crystal; case; functional; remark; oxygen-17 quadrupolar coupling C_Q [MHz]
a-InGaZnO₄ (low density, 4.75 g/cc); "O atom (bonded to 1 In, 1 Ga and 1 Zn; 3.34 Å from the defect) at interstitial H (charge -1; as a hydroxyl; nearest metals In at 2.7 Å, In at 2.8 Å, In at 2.8 Å, Ga at 2.8 Å and Ga at 2.9 Å)"; HSE06 on r2SCAN geometries; "such values missed their lab check; a learned potential made the glass; it may ionize in a larger cell; metals trap two of the electrons, and in HSE06 such forms are almost never as stable as charge +1; includes a lasting rearrangement of the glass"; 3.16